First-principles data

- YScAg2 (Fm-3m): DFT-LDA N(E) within ~0.2 eV of E_F 0.764 states/eV per atom, mean carrier speed at the Fermi energy 4.180 10⁵ m/s
- La2SeSF2 (Imm2): DFT (PBEsol) static relative permittivity 18.6